formula  system  theory  remark  result
Ge(110), with one H on each top Ge atom  etch step Cl2(g) → Cl (on a further Ge) + Cl (on the site's own Ge and its neighbour Ge), with the surface's Ge-Ge and Ge-Ge (the named bond) parted (the first reaction of Cl2 near the Ge-Ge chain bond of (*Ge)(*GeH)2GeCl), 1.36 nm² cell  rev-vdW-DF2//r2SCAN+rVV10  r2SCAN+rVV10 missed its lab check on barriers; another bond may react more easily  activation energy E$_a$ with respect to the adsorbed reactant state 0.45 eV; relative TS energy (separated reactants = 0) 0.16 eV; energy barrier for the reverse reaction 1.01 eV; effective activation energy E$_a$,eff (greatest rise from any state to any later state) 0.45 eV
otherwise clean GaAs(111)A (2×2)  reaction C2H5* + H* → C2H6(g) (recombinative desorption) at two bonded surface atoms (Ga-C2H5 and As-H), 1.66 nm² supercell  ωB97M-V//r2SCAN+rVV10  r2SCAN+rVV10 missed its lab check on barriers; a higher saddle may lie on the way  reaction barrier 1.69 eV; backward barrier from the adsorbed products 2.34 eV
otherwise unpassivated Si(001)-(2×1)  reaction SiHCl2* → SiHCl* + Cl* (decomposition of an adsorbed fragment; the group's Cl moves to a surface Si atom that is three or more bonds from its site, and its Si atom bonds to a surface Si atom that is two bonds from its site) at the two atoms of one dimer (Si-SiHCl2 and Si-H), 2.36 nm² supercell  RPBE//r2SCAN+rVV10  r2SCAN+rVV10 missed its lab check on barriers; a state with two lone dangling bonds may have a lower, spin-polarized form; the reference surface relaxed to a lower form  reaction barrier 0.71 eV; activation energy for the back reaction 1.02 eV
α-cristobalite SiO2(101) with 4.9 single silanols per nm²  reaction O-H* + SiCl4 + NMe3 → O-SiCl3* + NMe3·HCl (first ligand exchange), 1.63 nm² cell  HSE06-D3(BJ)//r2SCAN+rVV10 with a CCSD(T) cluster correction  r2SCAN+rVV10 missed its lab check on barriers; a lower path may exist  reaction barrier with respect to the adsorbed initial state 0.81 eV; relative energy of the TS (separated reactants = 0) -0.58 eV; backward activation energy from the adsorbed product complex 2.15 eV; effective barrier with desorption included (largest climb from any state to a later one along the reaction path) 1.51 eV
NH$_2$/NH-terminated β-Si$_3$N$_4$(0001) (6.0 and 6.0 nm⁻², respectively)  reaction N-GaEt2* + N2H4 → N-GaEt(NHNH2)* + C2H6 (co-reactant's ligand exchange; following N-H* + GaEt3 → N-GaEt2* + C2H6; the grafted Ga is bonded to one N and one NH2 of the surface), cell area 1.50 nm²  HSE06-D3(BJ)//r2SCAN+rVV10 with a CCSD(T) cluster correction  r2SCAN+rVV10 missed its lab check on barriers  reaction barrier with respect to the adsorbed initial state 1.92 eV; relative energy of the TS (separated reactants = 0) 1.37 eV; reverse barrier from an intermediate 2.31 eV
glassy MgAl$_2$O$_4$  reaction Mg-O + HF → Mg-F + H-O of one molecule with one Mg-O bond, a single bond of length 2.01 Å selected for low TS energy, target Mg bound to 5 O, departing O bound to 2 Al plus 1 Mg at 98° and 151° from the bond  rev-vdW-DF2 on r2SCAN+rVV10 geometries  barely checked against measurements; a learned potential made the glass; other bonds change too; probably about 0.2 eV too low, to judge by coupled cluster on molecules; the search is unsure in glasses with a metal; includes the molecule's move from another atom, where it may react more easily; the attacked bond doesn't fully break  activation energy relative to the molecule's lowest-energy state next to the bond 0.12 eV
HfF4(100)  ligand transfer F* + Zn(C2H5)2 → C2H5* + ZnF(C2H5), which hands C2H5 to a top Hf atom (originally bonded to 6 F), 1.52 nm² cell  rev-vdW-DF2//r2SCAN+rVV10  r2SCAN+rVV10 missed its lab check on barriers; a higher saddle may lie on the way; the barrier may be largely the molecule's release from another site  energy barrier from the adsorbed state 0.32 eV; transition-state energy vs. reactants at infinite separation -0.26 eV; backward barrier from the adsorbed product state 0.39 eV; overall activation energy with desorption included, taken as the largest climb from any state to a later one 1.59 eV
otherwise hydrogen-terminated Ge(110) surface  reaction Br* + H* → HBr(g) (recombinative desorption) at two top atoms that face each other across a trough (Ge-Br and Sn-H), 1.36 nm² supercell  rev-vdW-DF2//r2SCAN+rVV10  r2SCAN+rVV10 missed its lab check on barriers; no saddle was found  reaction barrier 1.95 eV; overall reaction barrier, maximum energy rise from any state to a subsequent state, including product desorption 1.95 eV
GaN(000$\bar{1}$):H  reaction GeH4(g) + H* → GeH3* + H2(g) (exchange with a surface group; the molecule's Ge atom gives one of its own H atoms to the leaving group, and takes the surface's) at a surface N atom, 0.75 ML H coverage, 1.05 nm² surface cell  HSE06-D3(BJ)//r2SCAN+rVV10  not checked against measurements; a lower path may exist  ΔE‡ (from an intermediate) 3.25 eV; saddle-point energy relative to the separated reactants 2.59 eV; backward barrier from the adsorbed products 2.62 eV
otherwise adsorbate-free InSb(110) surface  reaction PH3(g) + CH3* → PH2* + CH4(g) (exchange with a surface group; the molecule's H atom bonds to the surface group's C atom, and the rest of the molecule stays on the surface) at a surface In atom, H adsorbed on a neighbouring Sb atom, 1.80 nm² slab cell  HSE06-D3(BJ)//r2SCAN+rVV10  not checked against measurements  energy barrier measured from the adsorbed state 1.17 eV; saddle-point energy relative to the separated reactants 0.34 eV; backward barrier from the adsorbed products 1.38 eV
diamond(111):F, one F on each outermost C  etch step (*C)3CF + F(g) → (*C)2CF2 + *C• (F• breaking the C-C back bond), 0.88 nm² supercell  RPBE//r2SCAN+rVV10  r2SCAN+rVV10 missed its lab check on barriers; semilocal DFT tends to lower or remove radicals' barriers  energy barrier from the adsorbed state 5.96 eV; transition-state energy vs. reactants at infinite separation 5.94 eV
hydroxylated m-HfO$_2$($\bar{1}$11), OH_t = 2.3 nm⁻² and OH_br = 2.3 nm⁻² (t = terminal, br = bridging)  reaction O-H* + SiMe3(NHSiMe3) → O-SiMe3* + SiMe3(NH2) (first ligand exchange), 1.31 nm² supercell  ωB97M-V//r2SCAN+rVV10  r2SCAN+rVV10 missed its lab check on barriers; a higher saddle may lie on the way; a more strongly bound state lies off this path; other bonds change too; the barrier may be largely the molecule's release from another site  energy barrier measured from the adsorbed state 0.85 eV
bare Ta(110)  reaction F* + H* → HF (ligand's removal by adsorbed hydrogen; following HF → F* + H*), 1.23 nm² cell  rev-vdW-DF2//r2SCAN+rVV10  not checked against measurements  reaction barrier 2.59 eV; backward barrier from the adsorbed products 0.02 eV; overall reaction barrier, maximum energy rise from any state to a subsequent state, including product desorption 2.86 eV
otherwise clean GaAs(110)  reaction H* + H* → H2(g) (recombinative desorption) at two bonded surface atoms (Al-H and As-H), 1.35 nm² cell  ωB97M-V//r2SCAN+rVV10  r2SCAN+rVV10 missed its lab check on barriers; a higher saddle may lie on the way  reaction barrier 1.51 eV; backward barrier from the adsorbed products 1.29 eV
5-fold site of α-AlF$_3$(01$\bar{1}$2)  ligand transfer F* + SiCl(CH3)3 → Cl* + SiF(CH3)3, which hands Cl to a top Al atom (originally bonded to 5 F), 1.92 nm² supercell  ωB97M-V//r2SCAN+rVV10  r2SCAN+rVV10 missed its lab check on barriers  energy barrier from the adsorbed state 0.59 eV; transition-state energy vs. reactants at infinite separation -0.55 eV; backward barrier from the adsorbed product state 0.67 eV
clean AlN(000$\bar{1}$) (2×2) Al-adatom surface  reaction AlCl3(g) → AlCl2* + Cl* (dissociative adsorption; AlCl2 goes to the N rest atom and Cl to the Al adatom) at an adatom and the nearest rest atom (bare Al and bare N), cell area 1.00 nm²  r2SCAN+rVV10  this method missed its lab check on barriers  reaction barrier with respect to the adsorbed initial state 0.57 eV; relative energy of the TS (separated reactants = 0) -4.80 eV; backward energy barrier 1.30 eV
O(2×2)/Pt(111), ¼ ML in fcc sites  etch step *Pt + *OH + HBr(g) → *Pt-Br + H2O(g) (HBr turning OH into H2O; once the site has reacted with 1 HBr), 1.07 nm² supercell  r2SCAN+rVV10  not checked against measurements; no saddle was found; the barrier from the intact adsorbed state is unknown  forward activation energy, relative to the initial state (IS) 0.00 eV
clean zincblende ZnS(110)  etch step (*Br)(*SH)2ZnBr → the surface without it + ZnBr2(g) (ZnBr2 leaving; once the site has reacted with 2 HBr), 1.22 nm² supercell  RPBE//r2SCAN+rVV10  not checked against measurements; no saddle was found  activation energy E$_a$ 0.15 eV
glassy Ta$_3$N$_5$  reaction Ta-N + NH3 → Ta-NH2 + H-N of one molecule with one Ta-N bond, for one 2.04 Å bond chosen as representative, with 6 N around the Ta under attack and 4 Ta around the leaving N, at 99°, 112° and 127° to the bond  r2SCAN on r2SCAN+rVV10 geometries  barely checked against measurements; a learned potential made the glass; other bonds change too; probably about 0.2 eV too low, to judge by coupled cluster on molecules; the search is unsure in glasses with a metal; includes the molecule's move from another atom, where it may react more easily; the attacked bond doesn't fully break  activation energy relative to the molecule's lowest-energy state next to the bond 3.41 eV
unpassivated surface of amorphous Al$_2$O$_3$  etch step *OH + *OH → *O + H2O(g) (H2O forming from OH and a neighbouring OH; once the site has reacted with 2 HCl), reactive O starting with H, Al, Al, Al neighbours at 0.97, 1.85, 1.88, 2.40 Å, losing its 0.97 Å bond, 1.11 nm² simulation cell  HSE06-D3(BJ)//r2SCAN+rVV10  not checked against measurements; one patch of a glass that a learned potential made; the initial surface may have a lower form  activation barrier 1.44 eV; backward barrier from the surface-bound products 0.22 eV
clean ($\bar{1}$11) face of m-ZrO$_2$  reaction ZnEt2 → ZnEt* + Et* (dissociative adsorption), cell area 1.33 nm²  rev-vdW-DF2//r2SCAN+rVV10  r2SCAN+rVV10 missed its lab check on barriers; a lower path may exist; the saddle may be that of another motion  reaction barrier with respect to the adsorbed initial state 0.64 eV; relative energy of the TS (separated reactants = 0) -0.51 eV; backward energy barrier 0.06 eV; effective activation barrier E$_{eff}$ (maximum height of any state above any preceding state) 0.64 eV
adsorbate-free ZrN(100)  etch step CHF3(g) → CHF2 (on 2 Zr) + F (on 1 Zr) (CHF3 breaking its C-F bond), 1.36 nm² supercell  rev-vdW-DF2//r2SCAN+rVV10  not checked against measurements; its electronic state is in doubt  energy barrier from the adsorbed state 0.58 eV; transition-state energy vs. reactants at infinite separation 0.24 eV; energy barrier for the back reaction 3.17 eV; max_(i<j) (E$_j$ − E$_i$) along the reaction path 0.58 eV
glassy Hf$_2$Si$_2$O$_5$N$_2$  reaction Si-N + HBr → Si-Br + H-N of one molecule with one Si-N bond, single site selected for low E$_{TS}$, d(Si–N) = 1.78 Å, attacked Si bonded to 2 O + 2 N, leaving N to 1 Si + 3 Hf at θ = 98°, 112°, 136° from this bond  rev-vdW-DF2 on r2SCAN+rVV10 geometries  barely checked against measurements; a learned potential made the glass; other bonds change too; probably about 0.2 eV too low, to judge by coupled cluster on molecules; the search is unsure in glasses with a metal; the highest of 2 saddles; includes the molecule's move from another atom, where it may react more easily; a higher saddle may lie on the way  activation energy relative to the molecule's lowest-energy state next to the bond 1.51 eV
pristine (110) facet of InP  reaction H2O(g) → OH* + H* (dissociative adsorption; OH goes to the In atom and H to the P atom) at two bonded surface atoms (bare In and bare P), cell area 1.47 nm²  RPBE//r2SCAN+rVV10  r2SCAN+rVV10 missed its lab check on barriers  reaction barrier with respect to the adsorbed initial state 1.39 eV; relative energy of the TS (separated reactants = 0) 0.90 eV; reverse barrier from an intermediate 0.18 eV